Calculated properties

Crystal & Symmetry & System & Method & Remark & Result \\
\hline
Mo & Im$\bar{3}$m & complex of substitutional Cl_Mo with off-centre F_Mo, supercell size: 108 sites & r2SCAN & this method missed its lab check on indium's pairs in Cu and Ag; may include binding to the vacancy beside F; the two sharing one site, which wasn't tried, may be lower; the interaction reaches far, so further shells and periodic images may matter & binding energy (of the most stable configuration found, positive if they attract) 1.824 eV \\
Ru & No. 194 & F-S pair, with F off-centre on a vacant Ru site and S on the Ru site,, 96-site supercell, 2.59 Å apart, on lattice sites 2.71 Å apart, sharing no host neighbours, F beside 3 Ru & RPBE on rescaled r2SCAN geometries & the same calculation in r2SCAN missed its lab check on indium's pairs in Cu and Ag; may include binding to the vacancy beside F; the interaction reaches far, so further shells and periodic images may matter & binding energy (positive if they attract) 1.013 eV \\